Simulation summary

ordered Hf₀.₅Ti₀.₅S₂ [P2/m, #10]
functional: r2SCAN+rVV10
rms displacement at 298 K (Hf, a): 0.088 Å
rms displacement at 298 K (Hf, b): 0.073 Å
rms displacement at 298 K (Hf, c): 0.116 Å
rms displacement at 298 K (Ti, a): 0.096 Å
rms displacement at 298 K (Ti, b): 0.116 Å
rms displacement at 298 K (Ti, c): 0.141 Å

Mg₂InTaN₄ [I4̄2m, #121]
functional: r²SCAN
remark: signs depend on the cell's orientation
ions' part of the Pockels coefficient (r41): 0.39 pm/V
ions' part of the Pockels coefficient (r63): 0.04 pm/V

TiGe₂O₆ [C2/c, #15], calculated at 600 K
functional: r²SCAN
median free path (heat carriers): 2.0 nm
median speed (heat carriers): 2.7 km/s
median lifetime (heat carriers): 0.85 ps

Cr₂Al [I4/mmm, #139], calculated at 600 K
functional: r²SCAN
remark: metallic, and in good metals electrons carry most of the heat; the lattice part leaves out scattering by electrons, so may be too high
lattice thermal conductivity: 26 W/(m K)
isotopically pure lattice thermal conductivity: 28 W/(m K)
lattice thermal conductivity in 100 nm grains: 19 W/(m K)
lattice thermal diffusivity: 8.7 mm²/s
isochoric heat capacity: 3.00 MJ/(m³ K)
heat capacity weighted anharmonic linewidth percent of frequency: 0.45